With DD-r2SCANH with spin-orbit coupling, we obtain for ScInN2 (Pna21) a lowest direct band-to-band transition energy minus band gap in DD-r2SCANH of 0.28 eV. With r²SCAN, we obtain for tetragonal LiCa2FeN2 (P42/mnm, #136) a compression modulus of 77 GPa. With r²SCAN, we obtain for the (110) surface of cubic SnSi26C27 (F-43m, #216) an ionization energy of 5.61 eV. With HSE06, we obtain for rhombohedral calcium hexafluoroplatinate (R-3, #148) a calculated minimum direct band gap of 4.99 eV. Calculations on the (001) surface of tetragonal Ba2IrO4 (I4/mmm, #139) with PBEsol yield an E_surf of 0.36 J/m². Calculations on Mg2CdS3 (Fdd2) with HSE06 yield a calculated bandgap energy of 3.63 eV. With r²SCAN, we obtain for the (150) surface of orthorhombic LaNiSi2 (Cmcm, #63) (spin polarization neglected) an E_surf of 1.35 J/m². With r2SCAN (on a learned potential's structures, which DFT didn't relax again where its forces were small, with any size correction from that potential's own relaxations), we obtain for cubic Sr6NbO8 (Fm-3m, #225) (remark: here with no correction for the supercell's size) an E_m(V_O) along the lowest-barrier path of 2.11 eV. Calculations on v_Ti^{0} in double perovskite La2MnTiO6 (in the titanium-rich limit) with r2SCAN+U yield a defect formation energy of 7.62 eV. Calculations on Cu2CdSnTe2Se2 (C2) with r2SCAN+rVV10 yield a mean atomic volume of 26.9 Å³ per atom. With r²SCAN, we obtain for Y2PtGa (P21/m) a compression modulus of 85 GPa. Calculations on Sc as a dilute alloying solute in tetragonal Hf5BN4 (I4/m, #87) with r²SCAN yield a scandium heat of solution of -1.02 eV, a heat of solution of scandium at its solubility limit of 0.26 eV and a lattice volume change per dissolved scandium atom of -0.6 Å³. Calculations on v_Rh^{0} in orthorhombic ScRhSi (Pnma, #62) with r²SCAN yield a change in total supercell magnetisation on introducing a vacancy of 0.00 μ_B. Calculations on the (11-2) surface of monoclinic nitronium tetranitratoaurate (P21/c, #14) with r2SCAN+rVV10 yield an E_surf of 0.27 J/m². Calculations on CrB-type tungsten monoboride with r²SCAN yield a ρ_calc of 15.62 g cm⁻³, a decomposition energy (negative if stable) of 15 meV per atom, a cohesive energy of 7.44 eV/atom and a total DOS at the Fermi energy of 0.38 per eV per atom. When it is measured, the density is 16 g/cm³ (β). When WB (tetragonal, I41/amd) is measured, the cohesive energy is 7.73 eV per atom (atomization energy from thermochemical data at 298 K). Calculations on the (001) surface of chalcopyrite MgSnP2 (slab: large) with the study of adsorption in HSE06+D4 (starting from r2SCAN's structures) yield an energy of adsorption of CO from the D4-corrected HSE06 hybrid functional of -0.40 eV.